Simulation summary

[r²SCAN] GaZr4N3 in P63/mmc, (10-13) surface: surface energy = 2.06 J m⁻²
[r2SCAN+rVV10] CaAs2O6 in P-31m: density = 4.64 g/cm³, decomposition energy ΔEd (compound minus competing phases) = -84 meV per atom, energy of cohesion = 4.83 eV atom⁻¹
[r2SCAN+rVV10] ZrSi2O6 in C2/c: total magnetic moment per atom = 0.00 μ_B/atom
[DD-r2SCANH with spin-orbit coupling] fergusonite YNbO4 in C2/c: DD-r²SCANH direct–fundamental gap difference Eg,dir − Eg = 0.16 eV
[r²SCAN] Cs24Pr7AlO24 (11-2) in Cm (remark: perhaps lowered by a distortion): surface energy = 0.23 J m⁻²
[r²SCAN] Hf3GeO8 (001) in I-42m: surface energy = 1.38 J m⁻²
[r2SCAN+rVV10] LiGe3SbTe5 (11-20) in R3m: surface energy = 0.48 J m⁻²
[r²SCAN] Y5Tl2Te2 in Cmce, rich: Y: surface energy γ of the lowest-energy face in its most stable termination at the yttrium-rich limit = 0.48 J m⁻²
[r²SCAN] TiW2O8 (010) in P2/c: valence band maximum below the vacuum level = 9.03 eV
[HSE06 with spin-orbit coupling] Ti2SnO6 in P-31m: theoretical bandgap = 3.47 eV
[r²SCAN] LaHfF7 in P2_1: total magnetic moment per atom = 0.00 μ_B/atom
[r²SCAN] MnPt3 in I4/mmm: bulk modulus = 219 GPa